Simulation summary

We ran HSE06 with spin–orbit coupling on conduction-band electrons in Cd2CaP2 (space group P-3m1) and found that its Seebeck coefficient at 600 K and a carrier concentration of 1e+18 cm⁻³ is -371 μV K⁻¹, its Seebeck coefficient at 600 K and a carrier concentration of 1e+19 cm⁻³ is -205 μV K⁻¹, its Seebeck coefficient at 600 K and a carrier concentration of 1e+20 cm⁻³ is -158 μV K⁻¹ and its Seebeck coefficient at 600 K and a carrier concentration of 1e+21 cm⁻³ is -85 μV K⁻¹.
We ran r2SCAN meta-GGA on CsSbO2 (space group C2/c) and found that its ν of the strongest IR band is 277 cm^-1, its integrated intensity of the strongest infrared absorption band is 1147 km/mol, its total integrated IR intensity is 2037 km/mol and its max. polar LO freq. is 654 cm^-1.